DFT results

crystal, symmetry, system, theory, zero phonon line (hole capture at charge -1) [eV], relaxation energy (hole capture at charge -1) [eV]
Sr3W2O9, C2/c, interstitial O, r2SCAN with HSE06 band edges, 2.22, 1.77